formula	space group	system	method	remark	result
interstitial O near the interface of SiO2 on the polar faces of 4H-SiC	-	7.2 Å into the 4H-SiC from interface 1, the Si face, (0001), of 4H-SiC against SiO2, bonded to 1 C + 2 Si at charge +2, bonded to 4 Si at charge -2	HSE06	one site in one model; its depth differs with its charge; this method missed its lab check	transition level above valence band of 4H-SiC (+1/0) 0.26 eV; transition level below conduction band of 4H-SiC (+1/0) 2.88 eV; transition level above valence band of amorphous SiO2 (+1/0) 2.32 eV; transition level below conduction band of amorphous SiO2 (+1/0) 5.15 eV
alpha-quartz SiO2(10-10) carrying 7.6 vicinal silanols per square nanometre	-	band of the antisymmetric Si-O stretch of O bonded to two Si (one mode per cell) at the reacting site after the step O-H* + SiMe3(NMe2) → O-SiMe3* + HNMe2, 1.3 nm² cell	r2SCAN+rVV10	not checked against measurements; the product may have lower forms	infrared intensity (per cell, field normal to the surface) 190 km/mol
ZnO	-	nearest-neighbor Mg_{Zn}–Ag_{Zn} pair, charge +1, spin 1, about C1 symmetry	DD-PBE0 on HSE06 geometries	-	net spin on all the Ag atoms 0.60 electrons; net spin on all the Mg atoms 0.00 electrons; net spin on all the O atoms 1.35 electrons; net spin on all the Zn atoms 0.05 electrons
SiCH3(a) → CH3(a) + Si(a) step on the Ti5Si3(0001) slab with a terminating layer of Si and Ti atoms	-	-	rev-vdW-DF2	not checked against measurements; the program warned about an electronic state	reaction energy (each species adsorbed separately) -0.57 eV
AlN	-	nearest-neighbor Mg_{Al}–Ga_{Al} pair, charge 0, spin 1/2, about Cs symmetry, nucleus: N with 3 Al at 1.88 to 1.89 Å and 1 Ga at 1.95 Å, 2.99 Å from the atom with the most spin	r2SCAN on HSE06 geometries	in a test radical the isotropic part was over 25% off the all-electron value	isotropic ¹⁴N hyperfine coupling a 4.18 MHz; axial ¹⁴N hyperfine coupling b (A∥ = a + 2b) 3.86 MHz
vitreous Zn2SiO4	-	reaction Zn-O + CH3OH → Zn-OCH3 + H-O of one molecule with one Zn-O bond, at one 2.05 Å bond picked for a low transition state and for a low product, with the attacked Zn bonded to 4 O, and the leaving O to 1 Si and 2 Zn at angles of 121° and 122° to the bond	r2SCAN+rVV10	a learned potential made the glass; other bonds change too; the energy may include a settling of the glass	zero-point correction to the energy of the molecule beside the bond before it reacts (relative to the free gas and the empty glass) 0.11 eV; zero-point correction to the transition-state energy (relative to the free gas and the empty glass) -0.05 eV; zero-point correction to the reaction energy (from the free gas and the empty glass) 0.07 eV
β-Si3N4(0001) surface with 6.0 NH2/nm² and 6.0 NH/nm²	-	reaction N-H* + InEt3 → N-InEt2* + C2H6 (first ligand exchange), 1.50 nm² cell	rev-vdW-DF2//r2SCAN+rVV10	r2SCAN+rVV10 missed its lab check on barriers	activation barrier (from the adsorbed state) 1.23 eV; transition-state energy (relative to the separated reactants) 0.18 eV; reverse barrier (from the adsorbed products) 1.34 eV; overall barrier (largest rise from any state to a later one, desorption included) 1.23 eV
amorphous gallium-zinc oxide (2:1 Ga:Zn)	-	O atom (bonded to 1 Ga and 2 Zn; to 1 Ga and 3 Zn without the defect; 2.48 Å from the defect) at an O vacancy holding one H (charge -1; as H on metal; the missing O was bonded to 2 Ga and 1 Zn; nearest metals Ga at 1.7 Å, Zn at 2.0 Å, Ga at 2.5 Å, Zn at 3.0 Å and Ga at 3.1 Å)	r2SCAN	such values missed their lab check; a learned potential made the glass; metals trap two of the electrons	quadrupole coupling C_Q of ¹⁷O 5.74 MHz; field-gradient asymmetry η 0.33
h-BN	P63/mmc	B on N's site, at the measured lattice, charge +1, spin 1/2, about C1 symmetry, nucleus: B with 2 N at 1.41 to 1.44 Å and 1 B at 1.71 Å, 1.71 Å from the atom with the most spin	r2SCAN on HSE06 geometries	the state is in doubt	quadrupole coupling eQVzz/h of ¹¹B 4.03 MHz; net spin on the atom (in its Voronoi cell) 0.127 electrons
amorphous 2:1:3 indium-gallium-zinc oxide	-	In atom (bonded to 6 O; 2.63 Å from the defect) at interstitial H (charge -1; as a hydroxyl; nearest metals Zn at 2.6 Å, Zn at 2.6 Å, In at 2.6 Å, In at 2.8 Å and In at 2.8 Å)	r2SCAN	not checked against measurements; a learned potential made the glass; it may ionize in a larger cell; metals trap two of the electrons, and in HSE06 such forms are almost never as stable as charge +1; includes a lasting rearrangement of the glass; without the cell's charged background, about 0.2 eV higher per unit of positive charge; with the core hole its sign may differ	initial-state In 1s binding-energy shift (relative to its element's mean in the defect-free film) 0.03 eV; initial-state In 1s binding-energy shift (relative to the same atom without the defect) 0.08 eV
C	Fd-3m	W_{C}, net spin 2 μB at charge 0 and 1 μB at charge -1	DD-r2SCAN	-	transition level above valence band (0/-1) 4.49 eV; transition level below conduction band (0/-1) 1.10 eV
4H-SiC	P63mc	La_{C}, 4H polytype, hexagonal (h) C site, charge +2, 1 unpaired electron, La relaxed off the site, no free-carrier scattering, 1e20 defects/cm³, 300 K, relaxation-time approximation	HSE06 (partly with r2SCAN force constants) + T-matrix and Boltzmann transport	the same calculation in r2SCAN missed its lab check on dopants that give free carriers; the defect's scattering is probably a little low; leaves out scattering by the defect's spin or reorientation; from a small supercell, whose images affect the defect strongly	phonon frequency (below which 50% of the heat is carried) 2.4 THz; phonon mean free path (below which 50% of the heat is carried) 420 nm
rhombohedral LaAlO3	R-3c	nearest-neighbor Si_{Al}–N_{O} pair, charge 0, atom: Si with 1 N at 1.79 Å and 5 O at 1.84 to 1.86 Å, part of the defect	HSE06 ΔSCF on r2SCAN geometries	such values missed their lab check; the frozen core may make Si's shifts 10 to 20% too large	core-level Si 2p binding-energy shift (relative to Si on Al's site at charge +1) -0.59 eV
ordered In0.25Al0.75P	P-43m	Au_{In}, an ordered alloy	HSE06	-	zero phonon line (hole capture at charge -2) 1.35 eV; relaxation energy (hole capture at charge -2) 0.21 eV; mean phonon energy (hole capture at charge -2) 37 meV; lower bound on the Huang Rhys factor (hole capture at charge -2) 5.7; classical barrier to nonradiative capture (hole capture at charge -2) 1.53 eV; emission peak if radiative (hole capture at charge -2) 1.14 eV
BeTe	F-43m	in tension along [111], other stresses relaxed	r2SCAN	-	shortest Be-Te distance (among the unstrained crystal's neighbours, at the highest stress) 2.46 Å; longest Be-Te distance (among the unstrained crystal's neighbours, at the highest stress) 2.77 Å
monoclinic (P21/c) HfO2 with Se on 6.25% of the anion sites	-	stress-free, Hf32O60Se4 cell	r2SCAN	not checked against measurements	calculated band gap (counting any defect levels) 3.46 eV
dissociation of adsorbed Ru(acac)2(CO)2 into Ru(acac)(CO)2* and acac* on ruthenium(0001) bearing a NH precoverage of 3.8 nm⁻²	-	1.59 nm² cell, acac: acetylacetonate	RPBE//rev-vdW-DF2	DFT didn't follow the whole path; the reactant is unbound in this method, so this means little	activation barrier from the adsorbed reactant 0.75 eV
first intermediate in the aqueous cleavage of the Hf-N bond of Hf(OH)3-NHHf(OH)3 (a cluster model of the oxidised surface of a nitride of Hf) by H3PO4	-	3 further explicit waters, etchant at 1 mol/L, a path on which the metal first binds the new group; at this point: with the bond whole and a new group other than water on the metal	ωB97M-V/SMD//B3LYP-D4	-	Hf-N Wiberg bond order (bond to the leaving group) 0.51; intrinsic atomic orbital charge on the central Hf 1.69 e; intrinsic atomic orbital charge on the leaving N -0.96 e
ZnInGaO4	R3m	Ir on In's site, ordered model, neutral, 1e20 defects/cm³	r2SCAN + T-matrix and Boltzmann transport	this method missed its lab check; the real, disordered material conducts heat much less well	mean phonon-defect scattering rate from the mass change alone (0.5 THz) 0.0075 ns⁻¹; mean phonon-defect scattering rate from the mass change alone (1 THz) 0.13 ns⁻¹; mean phonon-defect scattering rate from the mass change alone (1.5 THz) 0.91 ns⁻¹; mean phonon-defect scattering rate from the mass change alone (2 THz) 8.7 ns⁻¹; mean phonon-defect scattering rate from the mass change alone (3 THz) 17 ns⁻¹; mean phonon-defect scattering rate from the mass change alone (4 THz) 31 ns⁻¹
alpha-Al2O3	R-3c	Nb on Al's site, charge -1, spin 3/2, about C3 symmetry, nucleus: Nb with 6 O at 2.11 to 2.16 Å, part of the defect and with the most spin	DD-PBE0 on HSE06 geometries	not checked against measurements	quadrupole coupling eQVzz/h of ⁹³Nb -15.5 MHz
otherwise bare Si(001)-2×1 surface with a full top layer of As atoms	-	neutral N atom on Si's site, 2.36 nm² cell	HSE06-D3(BJ)//r2SCAN+rVV10	r2SCAN+rVV10 missed its lab check; includes a rearrangement of the surface	segregation energy from the ninth atomic layer to the second atomic layer (negative if favourable) 0.16 eV; segregation energy from the ninth atomic layer to the third atomic layer (under a dimer row) (negative if favourable) -0.71 eV; segregation energy from the ninth atomic layer to the fourth atomic layer (between the dimer rows) (negative if favourable) 0.29 eV; segregation energy from the ninth atomic layer to the fourth atomic layer (under a dimer row) (negative if favourable) -0.33 eV; segregation energy from the ninth atomic layer to the sixth atomic layer (negative if favourable) 0.03 eV
Si	-	nearest-neighbor H_{i}–Ag_{Si} pair, charge 0, spin 1, about C3v symmetry, nucleus: Ag with 1 H at 1.96 Å and 3 Si at 2.43 to 2.44 Å, part of the defect, 2.43 Å from the atom with the most spin	r2SCAN on HSE06 geometries	transition-metal guests' couplings missed their lab check; not fully relaxed; the orbital term is left out, and may be large	axial ¹⁰⁷Ag hyperfine coupling b (A∥ = a + 2b) 9.89 MHz
a Si dangling bond (backed by three O) near the interface of SiO2 on Si0.75Ge0.25(110) strained to Si	-	4.3 Å into the amorphous SiO2 from interface 2, total charge 0, reaction: Si• + HCl → Si-Cl + H	r2SCAN+rVV10	one path at one site in one model; an end point may not be fully relaxed; a higher saddle may be missing; not checked against measurements	energy of the transition state relative to the neutral dangling bond alone and HCl in the gas 0.90 eV
NbSi2	P6222	free-standing 0.87 nm diameter [0001] nanowire, 27 atoms per repeat, as Nb9Si18, 300 K, current along the wire, by projection on atomic spheres	r2SCAN	partly reconstructed from the ideal cut; magnetic here, unlike the bulk, perhaps spuriously; functionals differ widely on its moments; another spin state competes; another spin state is nearly tied, and may conduct very differently; very sensitive to the Fermi level	share of the ballistic conductance (on the undercoordinated atoms) 88.0 %
amorphous 3:1:1 indium-gallium-zinc oxide	-	In atom (bonded to 5 O; 2.29 Å from the defect) at an O vacancy holding one H (charge +1; as H on metal; the missing O was bonded to 2 In and 2 Zn; nearest metals Zn at 1.5 Å, In at 2.2 Å, In at 2.3 Å, Zn at 2.3 Å and Zn at 3.4 Å)	r2SCAN	such values missed their lab check, which had only other elements; a learned potential made the glass	quadrupole coupling C_Q of ¹¹⁵In 135 MHz; field-gradient asymmetry η 0.74
La solute at the Σ5(310)[001] STGB in bcc Mo	-	substituting on the most compressed Mo site, one solute atom per 0.78 nm²	r2SCAN	this method missed its lab check	segregation energy from a substitutional site in bulk Mo (negative if bound) -0.13 eV
SiCl3F* ⟶ SiCl3* + F* on the Si-terminated ZrSi2(021) surface (c < a < b)	-	-	harmonic transition-state theory on rev-vdW-DF2	this method missed its lab check on barriers; a lower path, on which other bonds change too, may exist; DFT didn't follow the whole path	log10 of the forward rate constant in s⁻¹ (200 °C) 5.6; log10 of the forward rate constant in s⁻¹ (300 °C) 6.7; log10 of the forward rate constant in s⁻¹ (400 °C) 7.5; log10 of the backward rate constant in s⁻¹ (300 °C, per site at unit coverages) -2.1; log10 of the reaction probability per collision from the gas (300 °C) -6.7
amorphous In-Ga-Zn oxide (In:Ga:Zn = 3:2:1)	-	O atom (bonded to 1 In, 1 Ga and 1 Zn; 3.99 Å from the defect) at interstitial H (charge +1; as a hydroxyl; nearest metals Zn at 2.4 Å, In at 2.5 Å, Zn at 2.5 Å, Ga at 2.6 Å and Zn at 2.7 Å)	HSE06 on r2SCAN geometries	such values missed their lab check; a learned potential made the glass	quadrupole coupling C_Q of ¹⁷O 5.66 MHz
splitting of the silicon–hydrogen bond of Si(SiH3)(SnH3)(OH)–H (a cluster mimicking SiGeSn) by the HF2⁻ anion in water	-	3 further explicit waters, etchant at 1 mol/L, associative path	PBE0-D3(BJ)/SMD//B3LYP-D4	this method missed its lab check	Gibbs energy of the reactant complex relative to the separated reactants (25 °C) 15.3 kJ/mol; Gibbs energy of the first transition state relative to the separated reactants (Si-F forms, 25 °C) 62.7 kJ/mol; Gibbs energy of the intermediate relative to the separated reactants (adduct, 25 °C) 23.5 kJ/mol; Gibbs energy of the second transition state relative to the separated reactants (Si-H breaks and H transfer, 25 °C) 51.8 kJ/mol; Gibbs energy of the product complex relative to the separated reactants (25 °C) -52.5 kJ/mol
amorphous gallium-zinc oxide (1:1 Ga:Zn)	-	Zn atom (bonded to 5 O; to 4 O without the defect; 3.19 Å from the defect) at interstitial H (charge -1; as a hydroxyl; nearest metals Ga at 2.5 Å, Zn at 2.6 Å, Zn at 2.8 Å, Zn at 2.8 Å and Ga at 3.1 Å)	HSE06 on r2SCAN geometries	such values missed their lab check; a learned potential made the glass; metals trap two of the electrons; includes a lasting rearrangement of the glass	quadrupole coupling C_Q of ⁶⁷Zn 23.9 MHz
wurtzite BeO	-	Au_{Be}	HSE06	-	distance from the Au atom to its nearest neighbour, O (charge +2) 1.95 Å; displacement of the Au atom from the lattice site (charge +2) 0.29 Å; distance from the Au atom to its nearest neighbour, O (charge +1) 1.96 Å; displacement of the Au atom from the lattice site (charge +1) 0.21 Å; distance from the Au atom to its nearest neighbour, O (charge 0) 2.03 Å; displacement of the Au atom from the lattice site (charge 0) 0.10 Å
atomic nitrogen on clean a-HfO2	-	coverage 0.84 per nm²	r2SCAN+rVV10	not checked against measurements; one small patch, and a learned potential made the glass; a bond of the surface opens	adsorption energy (negative if bound) -2.00 eV; adsorption energy (against half a free N2 molecule) 2.79 eV